Within r²SCAN, a Zn atom (bonded to 4 O at 1.84 to 2.06 Å) in am-InGaZnO4 (undefected host, quenched structure no. 1) (remark: such values missed their lab check; a learned potential made the glass) is found to have a ⁶⁷Zn quadrupole coupling constant (C_Q) of -27.5 MHz and an asymmetry ηQ of the quadrupole coupling tensor of 0.73.
Within ωB97M-V with measured sublimation enthalpies and rev-vdW-DF2's formation energy of the solid, the reaction Co(tmeda)Cl2(g) + 3 Si2Cl6(g) → CoSi(s) + tmeda(g) + 5 SiCl4(g) (tmeda: tetramethylethylenediamine) (remark: this method missed its lab check) is found to have a reaction enthalpy at 298 K of -2.02 eV.
Within CCSD(T)//ωB97X-D3(BJ), the gas-phase dissociation PH2(SiMe3) → PH2 + SiMe3 (remark: not checked against measurements) is found to have a bond strength (BDE, 0 K) of 3.21 eV.
Within DD-PBE0 on r2SCAN+rVV10 geometries, rutile TiO2 with 1 Ba for Ti and 2 F for O in 16 formula units (lowest arrangement found, stress-free, space group P1) (remark: not checked against measurements; the rutile cell is partly reconstructed; the rutile cell can't hold a distortion that may lower it) is found to have a calculated energy gap of 3.4 eV.
a shorted capacitor of wurtzite Al0.67Sc0.33N (0001) between Si-ended NiSi2(111) electrodes (8 cation planes thick, ordered alloy with zigzag chains of the rarer cation, fluorite-type NiSi2 strained to fit the film, abrupt single-domain model, planes counted from the interface that the polarization points away from) was studied in r2SCAN+rVV10 (remark: not checked against measurements), where its layer-resolved out-of-plane cation–anion polar shift (cation layer 7) equals 0.50 angstrom and its layer-resolved out-of-plane cation–anion polar shift (cation layer 8) equals 0.55 angstrom.
H2O adsorbed on bare monoclinic HfO2(001) (coverage 0.95 per nm², intact) was studied in r2SCAN+rVV10 (remark: the surface is metastable, as it has a lower form; at best metastable, as a reacted form is lower in r2SCAN+rVV10), where its surface deformation energy equals 0.24 eV, its E_def(adsorbate) equals 0.12 eV, its interaction energy of adsorbate and substrate frozen in their adsorbed geometries equals -2.00 eV, its E_ads,nl (nonlocal dispersion part of the adsorption energy) equals -0.17 eV, its adsorption ΔZPE equals 0.10 eV and its highest harmonic ν̃ of the adsorbate equals 3739 1/cm.
Within r2SCAN+rVV10 with HSE06 band edges, Al on As's site in monoclinic As2Se3 (P21/c) (on the 4e site with 3 Se neighbours at a mean 2.42 Å) (remark: a charge may not be stable; a lower state may be missing) is found to have a transition level ε(2−/0) measured from the VBM of 1.81 eV and a transition level ε(2−/0) measured down from the CBM of 0.18 eV.
The V_C–H complex in molybdenum monocarbide (P-6m2) (H adjacent to 6 Mo and 8 C) was studied in r²SCAN (remark: rough, from a coarse k-mesh), where its V_rel equals -0.1 Å3.
GaN in the NaCl (B1) structure containing 25% zinc and 12.5% niobium on the metal sites (no applied stress, one SQS realization with cell contents Ga30Zn12Nb6N48) was studied in r2SCAN+rVV10, where its effective coordination number around Ga equals 5.7, its mean bond distance of Ga to its bonded neighbours equals 2.106 angstrom, its effective coordination number around Nb equals 5.3, its mean bond distance of Nb to its bonded neighbours equals 2.075 angstrom, its effective coordination number around Zn equals 5.8 and its mean bond distance of Zn to its bonded neighbours equals 2.194 angstrom.
A Zn atom (neighbours O at 1.91, 1.99, 1.99 and 2.01 Å; nearest metal Zn at 2.83 Å; 3.65 Å from the defect) at interstitial H (charge +1; as a hydroxyl; nearest metals Zn at 2.5 Å, Zn at 2.5 Å, Zn at 2.5 Å, In at 2.6 Å and In at 2.7 Å) in amorphous indium gallium zinc oxide with an atomic ratio of In:Ga:Zn = 2:1:2 was studied in HSE06 on r2SCAN geometries (remark: such values missed their lab check; a learned potential made the glass; the structure isn't a minimum in HSE06), where its ⁶⁷Zn quadrupole coupling constant (C_Q) equals 16.5 MHz and its asymmetry ηQ of the quadrupole coupling tensor equals 0.74.
the scandium nickel phosphide ScNiP (Pnma) (geometry optimized at the r²SCAN level, axis convention b < a < c) was studied in PBEsol + Boltzmann transport with a constant mean free path (remark: the same calculation in r2SCAN missed its lab check; its Fermi surface is small, so slight doping could change this greatly; the mean Hall coefficient's sign depends on the scattering that is assumed; so anisotropic that a polycrystal's value can lie far from the mean), where its ordinary Hall coefficient for B ∥ a and ωcτ ≪ 1 at 295 K (RH < 0 for electrons) equals -273 ×10⁻¹⁰ m³/C, its ordinary Hall coefficient R0 at 295 K in a weak field parallel to b (negative for electron-like carriers) equals -0.051 ×10⁻¹⁰ m³/C, its ordinary Hall coefficient R0 in the low-field limit (T = 295 K, H ∥ c, negative for electrons) equals 154 ×10⁻¹⁰ m³/C and its ordinary RH at 295 K (low-field limit, directional average, negative if electron-like) equals -39.7 ×10⁻¹⁰ m³/C.
Within HSE06 on r2SCAN geometries, an O atom (bonded to 4 In; 3.26 Å from the defect) at an O vacancy holding one H (charge +1; as H on metal; the missing O was bonded to 2 In, 1 Ga and 1 Zn; nearest metals Ga at 2.0 Å, In at 2.3 Å, In at 2.5 Å, Zn at 2.5 Å and In at 3.4 Å) in amorphous indium gallium zinc oxide with an atomic ratio of In:Ga:Zn = 5:1:3 (remark: such values missed their lab check; a learned potential made the glass; the sign means little, as η is near 1) is found to have a ¹⁷O quadrupolar coupling constant C_Q of -1.73 MHz.
Within HSE, wurtzite AlN with Ga on 16.7% of the cation sites (stress-free, one quasi-random Al40Ga8N48 cell, single domain) (remark: the same calculation in r2SCAN+rVV10 missed its lab check) is found to have a piezoelectric strain coefficient d33 of 4.5 pm/V, a piezoelectric strain coefficient d31 of -1.9 pm/V, a piezoelectric strain coefficient d15 of -2.8 pm/V and an effective thin-film piezoelectric constant d33,f, clamped in plane, along c of 3.47 pm/V.
A surface N atom (bonded to 3 H and Si; donating an H bond to N, donating an H bond to O; level with the adsorbate-free surface's top heavy atom) beside reacted hexafluoroacetylacetone (enol) (split into C5HF6O2 (with no bond to the surface) and H (on N)) on β-Si3N4 (0001) facet functionalized with NH2 at 6.0/nm² and NH at 6.0/nm² (adsorption density 0.67 nm⁻²) was studied in PBEsol ΔSCF on r2SCAN+rVV10 geometries (remark: its lab check passed, but had no case like this; other products may be lower), where its N 1s binding energy (referenced to the vacuum level of the adsorbate-free surface, calibrated to one measured line) equals 404.01 eV and its N 1s BE shift from the substrate signal equals 3.46 eV.
Si on Hf's site in a stack of amorphous HfO2 and amorphous SiO2 between TiN(001) electrodes with 1.7 more O per nm² (3.4 Å from the electrode's outer plane at interface 1 (with the amorphous HfO2), in the amorphous HfO2, at a site bonded to 1 N + 6 O, 8.6×10¹³ per cm²) was studied in HSE (remark: one site in one model; a hybrid's energy for a metal is a doubtful reference; not checked against measurements), where its E^f (electrode Fermi level, μ_Si from Si, μ_Hf from hcp Hf) equals 2.95 eV.
Within r2SCAN-D4//ωB97X-D3(BJ), the gas-phase dissociative ionization e⁻ + GaI → Ga⁺ + I + 2 e⁻ (remark: not checked against measurements) is found to have a 0 K thermochemical limit for the reaction of 9.68 eV.
Within scalar-relativistic ωB97M-V, the He + Sc system (two neutral atoms in free space) (state: lowest found, energy reference: free atoms) (remark: not checked against measurements) is found to have an interatomic potential at 3.25 Å of 0.058 eV and an interatomic potential at 3.5 Å of 0.030 eV.
the solution-phase equilibrium C3H5NO2S²⁻ + [Cu(H2O)6]²⁺ ⇌ [Cu(C3H5NO2S)(H2O)3]⁰ + 3 H2O (solvent: water) (ligand, in any protonation state: L-cysteinate) was studied in LC-ωPBE-D3(BJ)/SMD//B3LYP-D4 with no outer waters (remark: the same calculation in ωB97M-V/SMD missed its lab check; the method's mean absolute error on like measurements is 8.8 log units), where its log10 of the association constant at 25 °C equals 39.5.
t-phase (P42/nmc) ZrO2 with Si dopants on 6.25% of cation sites filling adjacent cation planes in turn, planes normal to b in the polar phase (Zr30Si2O64 supercell, zero stress) was studied in HSE (remark: not checked against measurements), where its shortest pseudocubic lattice parameter equals 5.060 angstrom, its intermediate pseudo-cubic cell parameter equals 5.062 angstrom and its longest cell edge in the pseudocubic setting equals 5.157 angstrom.
Within r2SCAN-D4//ωB97X-D3(BJ), the gas-phase reaction e + CF3SO3H → CF3SO2⁺ + OH + 2e (dissociative ionization, cation as a weakly bound fragment complex) (parent molecule: trifluoromethanesulfonic acid) (remark: not checked against measurements) is found to have a 0 K thermochemical limit for the reaction of 13.11 eV.
A Ge atom (in GeH; bonded to H, and to 3 Ru of the surface) of reacted GeH4 (split into GeH (on Ru) and 3 × H (on Ru)) on Ru(0001) (clean surface) (adsorption density 0.99 nm⁻²) was studied in r2SCAN+rVV10 (remark: other products may be lower), where its Ge-H bond distance equals 1.53 angstrom, its bond length between adsorbate Ge and surface Ru equals 2.43 angstrom and its vertical distance above the highest heavy atom of the adsorbate-free surface equals 1.9 angstrom.
Within RPBE, Mo_Rh in rhodium metal (remark: the same calculation in PBEsol missed its lab check) is found to have an elastic dipole P, with Pij = P δij (positive for expansion of the host) of 2.0 eV.
Within PBE0-D3(BJ)//ωB97X-D3(BJ), the dissociative attachment process e + PCl5 → Cl + PCl4⁻ in the gas phase (remark: not checked against measurements) is found to have a 0 K thermochemical limit for the reaction of -1.24 eV.
the gas-phase dissociative electron attachment e⁻ + MoCp2(NH2) → MoCp2 + NH2⁻ was studied in ωB97M-V//ωB97X-D3(BJ) (remark: not checked against measurements), where its 0 K thermochemical limit for the reaction equals 1.66 eV.
Within scalar-relativistic r2SCAN, the V + Pd system (two neutral atoms in free space) (state: lowest found, energy reference: free atoms) (remark: not checked against measurements; r2SCAN's free V atom has a configuration that isn't the lowest in CCSD(T)) is found to have an interatomic potential at 0.9 Å of 184.9 eV, an interatomic potential at 1 Å of 112.6 eV, an interatomic potential at 1.1 Å of 68.61 eV, an interatomic potential at 1.2 Å of 41.30 eV, an interatomic potential at 1.3 Å of 24.14 eV and an interatomic potential at 1.4 Å of 13.59 eV.
Within LAK with a full core hole on r2SCAN geometries, an O atom (neighbours Ga at 1.79 Å (which has 4 O), Zn at 1.90 Å (4 O), In at 2.06 Å (6 O)) in amorphous indium gallium zinc oxide with an atomic ratio of In:Ga:Zn = 4:1:1 (sample 1, generated by quenching, no defect introduced, smeared by 1 eV, energy axis anchored to the peak position measured for ZnO) (remark: such values missed their lab check; a learned potential made the glass) is found to have an E_onset (O K-edge, σ = 0.25 Mb) of 532.46 eV, an O K-edge absorption centroid position in the 528–548 eV window of 538.77 eV, a position of the 1st of 3 absorption peaks at the O K edge of 534.2 eV, an O K-edge photoabsorption peak location (no. 2 of 3) of 539.0 eV and an O K-edge XAS peak energy E_peak (3rd of 3) of 543.6 eV.
Within r2SCAN+rVV10 on rescaled rev-vdW-DF2 geometries, the Ni_Co defect at a site 4.0 Å under the (0001) surface of ferromagnetically ordered Co (remark: the same calculation in rev-vdW-DF2 missed its lab check on pure metals) is found to have a substitution energy (Ni taken from ferromagnetic solid Ni, Co returned to ferromagnetic solid Co) of -0.03 eV.
Within HSE06-D3//r2SCAN+rVV10, SiF4 adsorbed on bare Si0.5Ge0.5(100), with buckled dimers (p(2×2)) (coverage 0.82 per nm², reacted: split into SiF3 (on Ge) and F (on Si), 1 Si-F bond opened) (remark: the same calculation in r2SCAN+rVV10 missed its lab check; one random arrangement of the alloy; other products may be lower) is found to have a reaction energy for chemisorption from the gas, with reaction at the surface (negative = exothermic) of -1.52 eV.
Ta_Zr in m-zirconium dioxide (in the q = +1 charge state) was studied in r²SCAN, where its net atomic charge from Bader analysis for one O atom 1.9 Å from the center of the defect equals -1.25 e, its net atomic charge from Bader analysis for one O atom 2.0 Å from the center of the defect equals -1.26 e, its mean Bader charge per atom for 3 O atoms lying 2.1 Å from the defect center equals -1.30 e, its mean Bader charge per atom for 2 O atoms lying 2.2 Å from the defect center equals -1.33 e, its mean Bader charge per atom for 3 Zr atoms lying 3.4 Å from the defect center equals 2.67 e and its mean Bader charge per atom for 3 Zr atoms lying 3.5 Å from the defect center equals 2.66 e.
Within HSE06 ΔSCF on r2SCAN geometries, a Zn atom (neighbours O at 1.86, 1.93 and 1.95 Å; nearest metal Ga at 2.91 Å; 3.51 Å from the defect) at interstitial H (charge +1; as a hydroxyl; nearest metals Ga at 2.4 Å, Ga at 2.5 Å, Ga at 2.5 Å, Ga at 2.7 Å and In at 3.2 Å) in amorphous indium gallium zinc oxide with an atomic ratio of In:Ga:Zn = 1:3:2 (remark: not checked against measurements; a learned potential made the glass; without the cell's charged background, about 0.2 eV higher per unit of positive charge) is found to have a Zn 2p binding energy relative to the average for zinc in the defect-free film of 0.86 eV.
Within GGA-PBEsol, a single Ti adatom at a close-packed step of Cu(100) (remark: the same calculation in r2SCAN+rVV10 missed its lab check on barriers) is found to have a terrace hopping barrier, upper terrace of 0.558 eV, an Ea for hopping along the step foot of 0.314 eV, an Ea for step descent by hopping (initial state at the upper step edge) of 1.166 eV, a saddle-point energy for hopping down the step relative to the terrace-diffusion saddle point of 0.773 eV, a step-descent barrier by exchange, from the upper step edge of 0.366 eV and an Ehrlich–Schwöbel barrier via atomic exchange (saddle-point energy at the step minus that on the terrace) of -0.027 eV.
the sublimation of crystalline Nb2Br10 as intact molecules (molecular crystal in the P-1 structure, primitive cell of 1 formula unit) was studied in PBE0-D4//rev-vdW-DF2 (remark: the same calculation in rev-vdW-DF2 missed its lab check on differences between like compounds), where its static sublimation energy without vibrational contributions equals 146.9 kJ/mol, its molar sublimation enthalpy Δ_subH_m(298 K) equals 142.0 kJ/mol and its D4 London dispersion contribution to the sublimation energy (no vibrations) equals 167.9 kJ/mol.